[ωB97M-V without VV10//ωB97X-D3(BJ)] gaseous As2, name: diarsenic: dipole moment = 0.00 D
[ωB97M-V without VV10//ωB97X-D3(BJ)] gaseous Fe(CO)3(PH3), name: tricarbonyl(phosphine)iron (remark: a ground state's spin is unsure): dipole moment = 4.54 D
[PBE0-D3(BJ)] gaseous Sn(NMe2)2: dipole moment = 0.32 D, HOMO energy = -5.69 eV, calculated HOMO-LUMO gap = 4.20 eV, zero-point energy = 427.7 kJ/mol, standard entropy at 298 K = 421 J/(mol K), harmonic wavenumber of the strongest infrared band = 2965 cm-1
[ωB97M-V without VV10//ωB97X-D3(BJ)] gaseous GeHI3, name: triiodogermane: dipole moment = 0.72 D
[ωB97X-D3(BJ)] gaseous Rh(CH3O)(cod), cod: 1,5-cyclooctadiene: dipole moment = 2.54 D
[ωB97M-V without VV10//ωB97X-D3(BJ)] gaseous IrCp(C2H4)(CO), name: carbonyl(cyclopentadienyl)(ethylene)iridium: dipole moment = 2.84 D
[scalar-relativistic r2SCAN] single gas-phase pair of neutral Zr and Pd atoms, lowest electronic state found, positive when Pd carries the partial positive charge: dipole moment (2.2 Å apart) = -2.63 D
[ωB97M-V without VV10//ωB97X-D3(BJ)] gaseous InH3(OMe2), name: (dimethyl ether)trihydridoindium: dipole moment = 3.79 D
[PBE0-D3(BJ)] gaseous Ni(OAc)2 (remark: a ground state's spin is unsure): dipole moment = 0.03 D, HOMO energy = -7.87 eV, calculated HOMO-LUMO gap = 5.52 eV, zero-point energy = 270.4 kJ/mol, standard entropy at 298 K = 440 J/(mol K), harmonic wavenumber of the strongest infrared band = 1527 cm-1
[ωB97X-D3(BJ)] gaseous SiF(OCH3)2(CH2CH2CH3): dipole moment = 1.25 D
[ωB97M-V without VV10//ωB97X-D3(BJ)] gaseous ZnCl(NSi2H6), name: chloro(disilylamido)zinc: dipole moment = 0.97 D
[ωB97X-D3(BJ)] gaseous MoO(NHSi(OSiH3)3)(OH)Br2: dipole moment = 3.35 D
[scalar-relativistic r2SCAN] single gas-phase pair of neutral Cs and Os atoms, lowest electronic state found, positive when Os carries the partial positive charge: dipole moment (2.6 Å apart) = -6.96 D
[PBE0-D3(BJ)] gaseous RhI3: dipole moment = 1.09 D, HOMO energy = -7.19 eV, calculated HOMO-LUMO gap = 2.91 eV, zero-point energy = 5.4 kJ/mol, standard entropy at 298 K = 381 J/(mol K), harmonic wavenumber of the strongest infrared band = 256 cm-1
[ωB97M-V without VV10//ωB97X-D3(BJ)] gaseous InMe2(NEtMe), name: (ethylmethylamido)dimethylindium: dipole moment = 0.76 D
[PBE0-D3(BJ)] gaseous [InCl2(SMe)]2: dipole moment = 0.01 D, HOMO energy = -8.34 eV, calculated HOMO-LUMO gap = 6.06 eV, zero-point energy = 220.7 kJ/mol, standard entropy at 298 K = 588 J/(mol K), harmonic wavenumber of the strongest infrared band = 380 cm-1
[ωB97M-V without VV10//ωB97X-D3(BJ)] gaseous AlMe(NHMe), name: methyl(methylamido)aluminium: dipole moment = 0.61 D
[PBE0-D3(BJ)] gaseous SiF(OMe)3: dipole moment = 0.15 D, HOMO energy = -8.54 eV, calculated HOMO-LUMO gap = 8.40 eV, zero-point energy = 346.8 kJ/mol, standard entropy at 298 K = 437 J/(mol K), harmonic wavenumber of the strongest infrared band = 1158 cm-1
[scalar-relativistic r2SCAN] single gas-phase pair of neutral Mn and Sr atoms, lowest electronic state found, positive when Sr carries the partial positive charge: dipole moment (2 Å apart) = 4.63 D, dipole moment (2.2 Å apart) = 4.65 D, dipole moment (2.4 Å apart) = 5.19 D, dipole moment (2.6 Å apart) = 0.95 D, dipole moment (2.8 Å apart) = 1.13 D, dipole moment (3 Å apart) = 1.35 D
[scalar-relativistic r2SCAN] an isolated pair of neutral B and Al atoms, lowest electronic state found, positive if the Al end is positive: dipole moment (0.7 Å apart) = 1.35 D, dipole moment (0.8 Å apart) = 1.44 D, dipole moment (0.9 Å apart) = 1.53 D, dipole moment (1 Å apart) = 1.63 D, dipole moment (1.1 Å apart) = 1.74 D, dipole moment (1.2 Å apart) = 1.85 D
[ωB97X-D3(BJ)] gaseous MoO(NH2)Cl3: dipole moment = 4.81 D
[scalar-relativistic r2SCAN] single gas-phase pair of neutral Li and Bi atoms, lowest electronic state found, positive when Bi carries the partial positive charge: dipole moment (1.5 Å apart) = -1.71 D, dipole moment (1.6 Å apart) = -3.08 D, dipole moment (1.8 Å apart) = -3.73 D, dipole moment (2 Å apart) = -4.96 D, dipole moment (2.2 Å apart) = -5.34 D, dipole moment (2.4 Å apart) = -5.67 D
[ωB97M-V without VV10//ωB97X-D3(BJ)] gaseous Ir(EtCp)(CO)2, name: dicarbonyl(ethylcyclopentadienyl)iridium: dipole moment = 3.85 D
[ωB97M-V without VV10//ωB97X-D3(BJ)] gaseous RuHF2, name: difluorohydridoruthenium: dipole moment = 0.55 D